Computed values

1. Be4In3Al5S16 [Pm]: r2SCAN meta-GGA ε∞ 6.16, minimum optical phonon frequency at q = 0 69 cm⁻¹, highest phonon frequency at Γ with the non-analytical term correction 647 cm⁻¹
2. Si3O5(OH)2 [C2]: r2SCAN meta-GGA ε∞ 2.30
3. beryllium carbonate [I-4]: r2SCAN meta-GGA ε∞ 2.21, minimum optical phonon frequency at q = 0 66 cm⁻¹, highest phonon frequency at Γ with the non-analytical term correction 1771 cm⁻¹
4. HT-copper(I) cyanide: r2SCAN meta-GGA ε∞ 3.84, minimum optical phonon frequency at q = 0 184 cm⁻¹, highest phonon frequency at Γ with the non-analytical term correction 2214 cm⁻¹
5. RhTeCl [P63/mmc]: r2SCAN meta-GGA ε∞ 9.01
6. lithium tantalum oxide LiTaO2 [P6_3/mmc]: r2SCAN meta-GGA ε∞ 7.37, minimum optical phonon frequency at q = 0 54 cm⁻¹, highest phonon frequency at Γ with the non-analytical term correction 720 cm⁻¹
7. NiC4N3 [Fmmm]: r2SCAN meta-GGA ε∞ 5.73
8. ZrO2 [Pca21]: r2SCAN meta-GGA ε∞ 5.04, minimum optical phonon frequency at q = 0 121 cm⁻¹, highest phonon frequency at Γ with the non-analytical term correction 792 cm⁻¹ [experiment: ZrO2 (phase not stated): electronic permittivity 4.8 (from refractive index squared)]
9. Li3Al3O2(CN2)4 [P-3m1]: r2SCAN meta-GGA ε∞ 3.25, minimum optical phonon frequency at q = 0 28 cm⁻¹, highest phonon frequency at Γ with the non-analytical term correction 2355 cm⁻¹
10. sodium zinc phosphide NaZnP [P4/nmm]: r2SCAN meta-GGA ε∞ 7.82
11. Ti2O3Cl2 [I2_13]: r2SCAN meta-GGA ε∞ 2.60, minimum optical phonon frequency at q = 0 27 cm⁻¹, highest phonon frequency at Γ with the non-analytical term correction 997 cm⁻¹